compound  case  functional  remark  F binding energy relative to interstitial F 7.0 Å into a-InGaZnO4, positive if bound, E_F at midgap of a-InGaZnO4 [eV]  E_b (positive if bound) vs. interstitial F 7.0 Å into amorphous InGaZnO4, E_F at the conduction band minimum of amorphous InGaZnO4 [eV]
N_O with an additional F near the a-SiO2/a-InGaZnO4 interface, model 2  z = 6.4 Å into amorphous InGaZnO4, with z = 0 at interface 1  r²SCAN  one site in one model; its depth differs with its charge; not checked against measurements  0.51  0.51